First-principles data

Formula; Symmetry; System; Functional; DOS within ~0.4 eV of EF [states/eV per atom]
SbBr4; #74; at the lattice parameters of SbI4; r²SCAN+rVV10; 0.529